Computed values

At the r2SCAN level, HfNi5 (No. 191) shows a net magnetic moment of 0.26 μB per atom.

At the r2SCAN level, Sc2CrRe3 (R-3m) shows a net magnetic moment of 0.00 μB per atom.